compound, space group, theory, calculated min. direct gap [eV], calculated electronic band gap E_g with SOC included [eV]
MgCe2Rb2S6, C2/m, HSE06, 2.56, 2.46
Cs2Li2TiSe4, C222, HSE06, 2.98, 2.85